HfZrO4 (Pc), W on Hf's site next to a vacancy of O, polar orthorhombic phase, Hf and Zr in alternate (001) planes, charge +1, spin 1/2, on the O site with 2 Hf and 2 Zr at a mean 2.19 Å, about C1 symmetry, nucleus: W with 6 O at 1.94 to 2.16 Å, part of the defect and with the most spin by DD-PBE0 on HSE06 geometries (remark: transition-metal guests' couplings missed their lab check; the orbital term is left out, and may be large; the isotropic part lacks core polarization) => ¹⁸³W anisotropic HFCC (A∥ − A_iso)/2 -32.5 MHz